compound & symmetry & functional & bulk modulus B [GPa] \\
\hline
Ca3Zn2P4 & C2/m & DFT-r2SCAN & 65 \\
Sc2Pd3Pt3 & Pmmm & DFT-r2SCAN & 187 \\